Simulation summary

Ta9N4 (tantalum nitride) (No. 166); DFT (r2SCAN); volume per atom 13.7 Å³ per atom
Th2Ir2In intermetallic (No. 65); DFT (r2SCAN); rigidity modulus 39 GPa; Young's modulus E 106 GPa
Pt3InSn5 intermetallic (No. 15), (11-2) surface; DFT (r2SCAN); γ_surf 0.62 J/m^2
MgCO3 (No. 62), (001) surface, atoms: as cut; band alignment in G0W0 (on r²SCAN's bands); quasiparticle ionisation energy (IE) from G_0W_0 11.42 eV; EA (G0W0) 2.81 eV
KPt5 intermetallic (No. 191), carbon interstitial defect (C_i); DFT (r2SCAN); binding energy of an extra carbon atom to the host lattice -0.77 eV; relaxation volume of one C interstitial 21.5 Å3; change in total magnetic moment of the cell on adding one C atom 0.00 μ_B
Ga2TeSe (R3m); r²SCAN+rVV10; rigidity modulus 18 GPa; Young's modulus E 44 GPa
AgAlHfSe4 (silver aluminum hafnium selenide) (No. 91); hybrid DFT (HSE06); calculated E_g^dir 1.32 eV; calculated E_g (with SOC) 1.19 eV; mass density 6.25 g cm⁻³; formation energy with respect to competing phases 80 meV/atom
In2Ti5O11 (indium titanium oxide) (No. 2); r²SCAN+U+rVV10; magnetization M 0.00 μB/atom